Simulation summary

Task: estimate the HISS result for an H-decorated V_Si near the Si4O5N2/Si(001) interface (located in Si, interface 1 at a distance of 1.0 Å) (remark: one site in one model; shallow levels aren't counted; the passivant doesn't stay bonded at the defect; the defect moves or rebonds away from this site).
Answer: equilibrium trap charge state with E_F at E_v of Si 1 e and most stable charge state for a Fermi level at the Si conduction-band edge -1 e

Q: What does TASK give for interstitial H near the interface of Si2N2O on Si(001) (0.1 Å into the amorphous Si2N2O from interface 2, bonded to 1 N at charge +1, bonded to 1 Si at charge -1) (remark: one site in one model; shallow levels aren't counted; its depth differs with its charge)?
A: The equilibrium trap charge state with E_F at E_v of Si is 1 e and the most stable charge state for a Fermi level at the Si conduction-band edge is -1 e.

Task: estimate the HISS result for interstitial H near the interface of SiO2 on Si(111) (0.1 Å into the amorphous SiO2 from interface 1, bonded to 2 Si at charge +1, bonded to 1 Si at charge -1) (remark: one site in one model; shallow levels aren't counted; its rebonding leaves an atom further out short of a bond).
Answer: equilibrium trap charge state with E_F at E_v of Si 1 e and most stable charge state for a Fermi level at the Si conduction-band edge -1 e

Task: estimate the TASK result for a Si vacancy near the interface of Al2O3 on Si(001) (8.6 Å into the Si from interface 1, the upper (001) face of Si against Al2O3, at a site bonded to 4 Si) (remark: one site in one model; shallow levels aren't counted; a nearby site is lower; a lower state of another sort isn't counted; the defect moves or rebonds away from this site).
Answer: equilibrium trap charge state with E_F at E_v of Si 0.00 e and most stable charge state for a Fermi level at the Si conduction-band edge -2 e

Task: estimate the DFT-r2SCAN result for a Si vacancy near the interface of Si3N4 on Si(001) (3.8 Å into the Si from interface 1, at a site bonded to 4 Si) (remark: one site in one model; shallow levels aren't counted; the defect moves or rebonds away from this site; includes a wider rearrangement of the stack; the carrier is trapped on other atoms nearby; its rebonding leaves an atom further out short of a bond).
Answer: equilibrium trap charge state with E_F at E_v of Si 0.00 e and most stable charge state for a Fermi level at the Si conduction-band edge -2 e

Q: What does HISS give for an interstitial H atom near the interface of a HfSiO4 layer on Si(001) (interface 2, HfSiO4 against the lower (001) face of Si, 7.9 Å into the Si, bonded to 2 Si when charged +1, to 1 Si when charged -1) (remark: one site in one model; shallow levels aren't counted)?
A: The equilibrium trap charge state with E_F at E_v of Si is 1 e and the most stable charge state for a Fermi level at the Si conduction-band edge is -1 e.

Q: What does DFT-HSE06 give for a near-interface Si vacancy, ZrO2/SiO2 on (001) Si (site coordinated to 4 Si in the Si layer, 7.2 Å below its upper (001) interface with SiO2 (interface 1)) (remark: one site in one model; shallow levels aren't counted; a nearby site is lower; a lower state of another sort isn't counted; the defect moves or rebonds away from this site)?
A: The equilibrium trap charge state with E_F at E_v of Si is 1 e and the most stable charge state for a Fermi level at the Si conduction-band edge is -2 e.

Task: estimate the DFT-r2SCAN result for near-interface V_O in a Hf0.5Zr0.5O2/SiO2/Si(001) heterostructure (0.1 Å into the amorphous SiO2 from interface 2, the first interface of SiO2 with Hf0.5Zr0.5O2) (remark: one site in one model; shallow levels aren't counted).
Answer: equilibrium trap charge state with E_F at E_v of Si 2 e and most stable charge state for a Fermi level at the Si conduction-band edge 0.00 e